{"compound": "amorphous Ta₂O₅ network", "system": "reaction Ta-O + H2S → Ta-SH + H-O of one molecule with one Ta-O bond, after reaction at a typical 1.87 Å bond between the Ta under attack (6 O neighbors) and the leaving O (2 Ta neighbors, bond angle 135°)", "method": "r2SCAN+rVV10", "remark": "a learned potential made the glass; other bonds change too; the molecule splits at another bond first; the attacked bond doesn't fully break", "Bader charge of the attacked Ta [e]": 2.91, "Bader charge of the leaving O [e]": -1.30, "Bader charge of the molecule's S [e]": -0.42, "Bader charge of the transferred H [e]": 0.66}